{"compound": "bare copper(111)", "system": "reaction Ru(EtCp)2 → C14H17Ru* + H* (by C-H scission; Ru(EtCp)2 = bis(ethylcyclopentadienyl)ruthenium) at a full inhibitor layer of acetylacetone (enol) (bound by Hacac → C5H7O2* + ½ H2; 2.7 per nm²), less one molecule per cell,, 1.48 nm² supercell", "method": "r2SCAN+rVV10", "remark": "the inhibitors move aside, over an unknown barrier", "net Bader charge of the reacting Cu atom at the TS [e]": 0.18, "net Bader charge of the reacting C atom at the TS [e]": -0.34, "net Bader charge of the reacting H atom at the TS [e]": -0.13}